tetragonal Zn2MgSSe2 (I-4m2, no. 119) by mBJ -> directional harmonic mean hole mass ⟨1/m_h*⟩⁻¹ 0.548 m0